Computed values

At the GFN1-xTB (tight binding) level, alpha-trisilicon tetranitride (under biaxial strain of +0.5% in the (0001) plane) shows an effective mass of electrons of 0.83 m_e. Experiment gives Si3N4 (amorphous) an electron mass of 0.5 m_e (film, approximate value).

According to DFT (PBE), monoclinic SnAl6ZnN8 [Pm] (uniaxial ε_[010] = -4.5%, ε⊥ = 0) has a hole eff. mass (directional harmonic avg.) of 0.707 m_e and a uniaxial normal stress (compression negative) of -16.18 GPa.

According to DFT-LDA, elpasolite caesium lithium yttrium chloride (P = 3 GPa) (remark: without LO-TO splitting) has a highest Γ-point phonon frequency of 327 cm⁻¹.

At the EAM (force field) level, cubic Al3TiCo4 [Im-3m] shows a V/N of 13.5 Å³/atom.

According to r2SCAN meta-GGA, TaGe [F-43m] has a V/N of 24.6 Å³/atom.

At the CHGNet 0.3.0 (machine-learned potential) level, tetragonal VTiO4 [I-4m2] shows a lowest q = 0 optical phonon frequency ν_opt (minus sign if imaginary) of 71.47 cm⁻¹.

At the r2SCAN meta-GGA level, orthorhombic Fe6Sr4O13 [Fmm2] shows a net spin moment of 0.00 Bohr magnetons per atom.

According to DFT (PBE), tetragonal NbAlMg4O8 [I-4] (+3.38% shear deformation between [001] and [100]) has an effective mass of electrons of 0.43 m_e.